Simulation summary

Rb₂Sn₂H₅Br [P4/mmm], on the lattice of Rb2Pb2H5Br by PBE (remark: doubtful) → density of states N(E) averaged over approximately EF ± 0.2 eV 0.057 states/eV per atom
V₂CN [P4/mmm] by vdW-DF-C09 → density of states N(E) averaged over approximately EF ± 0.2 eV 0.640 states/eV per atom, mean Fermi speed 4.633 10⁵ m/s